Calculated properties

r²SCAN+rVV10 predicts that a 2D form of GeSb2SeTe3 (space group No. 160) (1L nanosheet) (remark: doubtful: the k-points may have missed a band edge, or a crossing of bands) has a conduction-band effective mass of 0.22 m_0.
LDA gives Bi2TaNbO8 (space group Pm) (remark: doubtful) a conduction-band effective mass of 1.06 m_0.
GGA-PBEsol predicts that CsK3Pd2Cl8 (space group Fmmm) has a conduction-band effective mass of 1.09 m_0.
r²SCAN gives ordered Sc0.8In0.2N (space group No. 12) a conduction-band effective mass of 0.42 m_0.
GGA-PBE predicts that 2H-WSSe has a conduction-band effective mass of 0.47 m_0.
r²SCAN predicts that Na2Bi2SO3 (space group Imm2) has a conduction-band effective mass of 0.67 m_0.
rev-vdW-DF2 gives MoSeTe (space group No. 186) a conduction-band effective mass of 0.52 m_0.
optB88-vdW predicts that ordered Zn0.75Cd0.25Te0.75Se0.25 (space group No. 160) has a conduction-band effective mass of 0.07 m_0.
GGA-PBE predicts that a 2D form of Sn2ZrSe6 (remark: doubtful: the gap is so narrow that the bands may be inverted) has a conduction-band effective mass of 0.49 m_0.
GGA-PBEsol predicts that GeSn3Si2N8 (space group Pm) has a conduction-band effective mass of 0.24 m_0.
vdW-DF gives KRbZrF6 (space group P-3m1) a conduction-band effective mass of 6.09 m_0.
GGA-PBE gives rocksalt LiH a conduction-band effective mass of 0.29 m_0.
LDA gives a 2D form of γ-InSe (1L nanosheet) a conduction-band effective mass of 0.17 m_0.
GGA-PBE predicts that ordered Cs0.5Rb1.5Se3 (space group No. 8) has a conduction-band effective mass of 0.53 m_0.
r²SCAN+rVV10 predicts that a 2D form of B2O3 (space group No. 167) (4 ML) has a conduction-band effective mass of 0.58 m_0.
GGA-PBEsol predicts that ordered ScIn0.5Ga0.5O3 (space group No. 146) has a conduction-band effective mass of 0.38 m_0.